We ran r2SCAN+D3(BJ)-ATM on Mg2ScWSO5 (P1) and found that its volume is 12.2 Å³/atom.
When Ga2S2Te (I41md) is calculated with PBEsol, the volume is 25.2 Å³/atom.
When Mg2HgZnTe4 (P-4m2) is calculated with PBEsol, the lowest optical phonon at the zone centre (negative if imaginary) is 22.73 cm⁻¹.
We ran PBEsol on Mg3ZnSe4 (Amm2) and found that its lowest optical phonon at the zone centre (negative if imaginary) is 49.03 cm⁻¹.
When In2Al2GaSb4As (Imm2) is calculated with r2SCAN+D3(BJ)-ATM+SOC, the energy of formation is -0.24 eV/atom.
When Nb3IrNi2 (P4/mmm) is calculated with LDA, the density of states within about 0.4 eV of the Fermi level is 0.926 states/eV per atom.
When CoPtNi2GeSi (P4mm) is calculated with PBEsol, the volume is 12.2 Å³/atom.
When MgTa2Sn (P4/mmm) is calculated with PBEsol, the calculated band gap is 0.00 eV.
We ran PBEsol on ZnAlPO (Pca21) and found that its mean electronic relative permittivity is 7.547 and its long-wavelength refractive index (mean over directions) is 2.747.
We ran r2SCAN+SOC on Cu5AgSi (P4/mmm) and found that its density of states within about 0.2 eV of the Fermi level is 0.303 states/eV per atom.
When TaHfW3 (I4mm) (on the lattice of TaNbW3) is calculated with r²SCAN, the resistivity from phonons at 300 K (in the basal plane) is 8.464 μΩ cm, the resistivity from phonons at 300 K (along c) is 15.48 μΩ cm, the electron-phonon coupling constant λ is 0.452 and the electrons' mean free path at 300 K is 8.223 nm.
We ran HSEsol on K4Sr4AsPBi2 (I4mm) and found that its mean electron mass is 0.20 m_e.
We ran r²SCAN on AlInGa2S4Se2 (P1) (+2.4% uniaxial strain along [010], other dimensions held) and found that its energy relative to the unstrained cell is 2.510 meV/atom and its uniaxial stress, positive in tension is 1.352 GPa.
When Ga4N3P (P3m1) is calculated with r²SCAN, the volume is 13.3 Å³/atom.
When Ti3Co2Ag3 (P-62m) is calculated with r²SCAN, the lowest optical phonon at the zone centre (negative if imaginary) is 77.28 cm⁻¹.
We ran r²SCAN on Ta2NbTiN4 (Pmm2) and found that its volume is 10.5 Å³/atom.
We ran PBEsol on Au3VTe4 (P-43m) (remark: doubtful: two programs disagree under PBEsol) and found that its mean linear thermal expansion coefficient at 300 K is 6.781 10⁻⁶/K.
When CaBiS2Br (C2/m) (+3% biaxial strain in the (010) plane, other dimensions held) is calculated with PBEsol (remark: without LO-TO splitting), the top optical phonon is 290 cm-1.
We ran optB88-vdW on In2Al4AsP3Sb2 (C2) (remark: doubtful) and found that its hole mass (harmonic mean over directions) is 0.314 m_e.
We ran SCAN+rVV10 on NbTaRuC (P-6m2) and found that its density of states within about 0.2 eV of the Fermi level is 0.560 states/eV per atom.
We ran optB86b-vdW on TaPt (Pmma) and found that its energy of formation is -0.63 eV/atom.
We ran PET-OMat-S (machine-learned potential) on KNaTl2Si2 (P4mm) (remark: without LO-TO splitting) and found that its top optical phonon is 207 cm-1.
We ran PBEsol on Li2PbBr4 (C2/m) and found that its volume is 29.2 Å³/atom.
We ran PET-OMat-S (machine-learned potential) on YHfAl6 (P-6m2) and found that its bulk modulus is 84 GPa.
We ran r²SCAN on VW2 (I4/mmm) (+1.5% shear strain between [001] and [110]) (remark: without LO-TO splitting) and found that its top optical phonon is 313 cm-1.
We ran r2SCAN-L on FeBe3 (P4/mmm) (remark: not the ground state; doubtful: it relaxed to a cell whose proportions differ from the given one's by over 8%) and found that its energy of formation is -0.18 eV/atom.
We ran HISS on VFe4AlSi2 (R-3m) (-1.5% biaxial strain in the (10-10) plane) and found that its lowest optical phonon at the zone centre (negative if imaginary) is 243.7 cm⁻¹.
We ran MACE-MPA-0 (machine-learned potential) on Ta2W2CN3 (Pmm2) and found that its energy of formation is -0.52 eV/atom.
We ran PET-MAD-S 1.6 (machine-learned potential) on Nb4AlC2P (P-6m2) and found that its shear modulus (Hill average) is 122.7 GPa, its Young's modulus (Hill average) is 302.5 GPa, its elastic constant C11 is 325.5 GPa, its elastic constant C12 is 108.7 GPa, its elastic constant C13 is 128.1 GPa and its elastic constant C33 is 317.0 GPa.
When BaTa2As2O11 (R-3m) is calculated with PBEsol, the energy of formation is -2.28 eV/atom.
When K2NaAs (F-43m) is calculated with mTASK, the calculated band gap is 3.80 eV.
When AlBAs2 (P-4m2) (-1% biaxial strain in the (100) plane) is calculated with r²SCAN, the energy relative to the unstrained cell is 2.725 meV/atom and the mean in-plane stress, positive in tension is -2.426 GPa.